Simulation summary

Q: What does LAK give for a (11-20) slab of YSeH [P-6m2] (slab thickness = 7.6 Å)?
A: The electron affinity is 3.13 eV.